Calculated properties

## In4P3As/GaInAs2 heterostructure with a cation-first interface and +1% strain in GaInAs2
VASP (PBE) results
remark: positive if it keeps its carrier in the second material
valence band offset: 0.328 eV
conduction band offset: 0.300 eV

## Sc2CF2 in P-3m1
HSE06 hybrid DFT results
calculated least direct gap: 2.37 eV

## Rb2CaHf8N12 (rubidium calcium hafnium nitride) in C2/m
HSE06 hybrid DFT results
calculated band gap: 2.93 eV

## Pt3B in Cmcm, no spin
r²SCAN+rVV10 results
density: 18.37 g/cm³
cohesive energy: 6.37 eV/atom
states at Fermi level: 0.348 per eV per atom

## HfN/2.6 nm HfO2/0.4 nm SiO2 gate stack with 2 N in the O layer
Tsu-Esaki tunnelling with the PBEsol/HSE06 barrier and PBEsol band mass results
log10 of the gate leakage: -3.96 A/cm²

## CsPdSb (cesium palladium antimonide) in P4/nmm
r²SCAN+rVV10 results
net moment: 0.00 μB per atom

## AcOSe in Cmce
r2SCAN meta-GGA results
energy of formation: -2.83 eV per atom

## LaMg2PdSi (lanthanum magnesium palladium silicide) in I4/mmm
r2SCAN meta-GGA results
energy of formation: -0.64 eV per atom

## Na5AuO2Se in P4/mmm
HSE06 hybrid DFT results
calculated least direct gap: 3.02 eV

## HfO2: polar orthorhombic HfO2 with 2 Si added, and 2 Hf and 1 O removed, in charge state +2, structure ce8278
r2SCAN meta-GGA results
energy from the start: -0.36 eV

## LuTaO4 (lutetium tantalum oxide) in I41/a, (112)-oriented surface, against: SiC
r2SCAN meta-GGA results
semilocal ionisation energy: 7.95 eV
semilocal electron affinity: 3.08 eV

## RaSrNi2Si2 (radium strontium nickel silicide) in C2221, (100)-oriented surface, no spin
r2SCAN meta-GGA results
surface energy: 0.54 J/m²